Computed values

Calculations on RuNbTa14 (Cmmm, #65) with DFT-r2SCAN yield a lightness in the CIE L*a*b* color space of 77, an a* of 0.00, a b* of 2 and a chroma in the CIE L*a*b* colour space of 2.
Calculations on HfMnY2O6 (P2_1/c, #14) with r2SCAN+U yield an average manganese spin moment with its induced spin polarisation included of 5 μ_B.